GGA-PBEsol predicts that Sr2Ba2AsSbCl2 (P2/m) (remark: doubtful) has a hole conductivity effective mass (directional harmonic mean) of 0.517 m_e.
OFR2 gives Al2Se2Te (I4_1md) (remark: doubtful) a hole conductivity effective mass (directional harmonic mean) of 1.687 m_e.
r²SCAN predicts that LiAgIn2Se2S2 (C2) has a hole conductivity effective mass (directional harmonic mean) of 0.476 m_e, a maximum phonon frequency at Γ (simulation cell) of 348.5 cm-1 and a ΔE_mix vs. I-4 LiAgIn2S4 and I-4 LiAgIn2Se4 of 2.767 meV atom⁻¹.
r2SCAN+rVV10+SOC gives SrBi2S4 (R-3m) a hole conductivity effective mass (directional harmonic mean) of 0.595 m_e.
GGA-PBEsol gives ordered Sc1.5In0.5YN3 (P3m1) a hole conductivity effective mass (directional harmonic mean) of 0.558 m_e, a Voigt–Reuss–Hill shear modulus of 123.7 GPa, a Young's modulus E in the Hill approximation of 304.9 GPa, an elastic tensor component C11 of 369.2 GPa and an elastic tensor component C12 of 107.1 GPa.
mBJ predicts that YAlO3 (R32) (remark: doubtful) has a hole conductivity effective mass (directional harmonic mean) of 1.911 m_e.
MS-PBEl predicts that ordered Ga2GeTe0.5Se0.5 (I-4) (remark: doubtful: the gap is so narrow that the bands may be inverted) has a hole conductivity effective mass (directional harmonic mean) of 0.054 m_e.
r²SCAN gives In4Ca2S5O3 (Cm) a hole conductivity effective mass (directional harmonic mean) of 0.740 m_e and a maximum phonon frequency at Γ (simulation cell) of 477.8 cm-1.
OFR2 gives AgLuFr2I2Br4 (I4/mmm) a hole conductivity effective mass (directional harmonic mean) of 0.562 m_e.
LDA gives Bi3Mg4Cs (P4/mmm) a hole conductivity effective mass (directional harmonic mean) of 0.123 m_e.
SCAN+rVV10 gives Mg3PBr3 (Pm-3m) a hole conductivity effective mass (directional harmonic mean) of 0.580 m_e.
r²SCAN predicts that ordered NaBr0.75Cl0.25 (Amm2) has a hole conductivity effective mass (directional harmonic mean) of 2.182 m_e and a maximum phonon frequency at Γ (simulation cell) of 201.5 cm-1.
vdW-DF predicts that Mg6S5Te (Cm) has a hole conductivity effective mass (directional harmonic mean) of 0.572 m_e.
r2SCAN-L gives GeZr2C3 (P3m1) a hole conductivity effective mass (directional harmonic mean) of 1.321 m_e.
LMBJ gives BiZn3ClI2 (Pm) a hole conductivity effective mass (directional harmonic mean) of 0.260 m_e.
LDA gives palladium(IV) oxide (PdO2) (P6_3mc) (remark: doubtful) a hole conductivity effective mass (directional harmonic mean) of 4.156 m_e.
mBEEF predicts that ordered Ge0.5SiSn0.5PbC2 (P1) has a hole conductivity effective mass (directional harmonic mean) of 0.141 m_e and a ΔE_mix vs. I-4 GeSi4C4Sn and I-4 GePb4C4Sn of 39.08 meV atom⁻¹.
r²SCAN predicts that MgPb2S3 (P-3m1) has a hole conductivity effective mass (directional harmonic mean) of 0.254 m_e.
r²SCAN predicts that Cd2Hg2BeS5 (Imm2) has a hole conductivity effective mass (directional harmonic mean) of 0.310 m_e.
HISS gives Rh4As4SO3 (Cm) (remark: doubtful) a hole conductivity effective mass (directional harmonic mean) of 1.192 m_e.
GGA-PBEsol predicts that PbRaTeO6 (P312) (remark: doubtful) has a hole conductivity effective mass (directional harmonic mean) of 2.655 m_e.
vdW-DF3-opt2 predicts that Cd2GeTe4 (I-4) has a hole conductivity effective mass (directional harmonic mean) of 0.119 m_e.
mBJ predicts that SrCaLaTaO6 (Cm) has a hole conductivity effective mass (directional harmonic mean) of 3.663 m_e.
r²SCAN gives RbKSe (P4/nmm) (remark: doubtful) a hole conductivity effective mass (directional harmonic mean) of 1.745 m_e.
r²SCAN gives B2AlP2As (I-4m2) a hole conductivity effective mass (directional harmonic mean) of 0.288 m_e.
vdW-DF2 gives Zn3Be2S4Se (I-4m2) a hole conductivity effective mass (directional harmonic mean) of 0.430 m_e.
PBEsol+D3(BJ) gives InGeBiS (P3m1) a hole conductivity effective mass (directional harmonic mean) of 0.226 m_e.
rVV10 gives RhClI2 (C2/m) a hole conductivity effective mass (directional harmonic mean) of 1.537 m_e, a Voigt–Reuss–Hill shear modulus of 9.55 GPa, a Young's modulus E in the Hill approximation of 25.12 GPa and a Poisson's ratio (Hill) of 0.315.
r²SCAN gives ordered Mg0.5Zn0.5Se (Pna2_1) a hole conductivity effective mass (directional harmonic mean) of 0.463 m_e and a maximum phonon frequency at Γ (simulation cell) of 297.4 cm-1.
PBEsol+D3(BJ) gives BaGa2B2O7 (R32) (remark: doubtful) a hole conductivity effective mass (directional harmonic mean) of 7.569 m_e.
r²SCAN predicts that ZnCd4SSe4 (Imm2) has a hole conductivity effective mass (directional harmonic mean) of 0.275 m_e.
r²SCAN gives CuLi4NCl2 (Immm) a hole conductivity effective mass (directional harmonic mean) of 1.068 m_e and a maximum phonon frequency at Γ (simulation cell) of 799.8 cm-1.